DFT results

| Formula | Space group | Case | Functional | Result |
|---|---|---|---|---|
| tetragonal Li2Th3Sb2O4 | I4/mmm | temperature: 300 | Boltzmann equation in PET-MAD, on a structure that the potential relaxed and DFT didn't | share of the lattice thermal conductivity that is tunnelling between modes at 300 K by the Boltzmann equation in a learned potential 4 %; share of the heat-carrying phonons' scattering that is by four-phonon collisions at 300 K by the Boltzmann equation in a learned potential 6 %; free path beyond which half of the heat is carried at 300 K by the Boltzmann equation in a learned potential 19.2 nm |
| monoclinic LiRhF4 | P2/c | - | HSE | calculated band gap 3.80 eV |
| HgGaF4 | P-1 | - | r²SCAN | volume 15.6 Å³ per atom |
| cubic ThUBe26 | F432 | - | r²SCAN | formation energy -0.14 eV per atom |